DFT results

With WC, we obtain for delta-AuSn (#194) a D(E) averaged from about 0.2 eV below to about 0.2 eV above EF of 0.328 states/eV per atom and an average electron speed at the Fermi level of 11.39 10⁵ m/s.

With LDA, we obtain for CSi3 (#44) ((001) biaxial strain, ε∥ = -4.5%, ε⊥ = 0) a D(E) averaged from about 0.2 eV below to about 0.2 eV above EF of 0.216 states/eV per atom, a ΔE vs. the undeformed cell of 50.18 meV/atom and an average of the two in-plane principal stresses (tension taken as positive) of -13.37 GPa.